Simulation summary

| Crystal | Space group | Theory | Remark | Result |
|---|---|---|---|---|
| trigonal LaSmO3 | P-3m1 | r²SCANh | 4f levels left out | theoretical Eg 5.17 eV |
| rock-salt ZnO | Fm-3m | HSE06 | or more | smallest HSE06 direct gap between the first and second conduction bands near the band edge 3 eV; min[E_CB2(k) − E_CB1(k)] for k near the CBM (HSE06, up to 5 eV) 5.00 eV |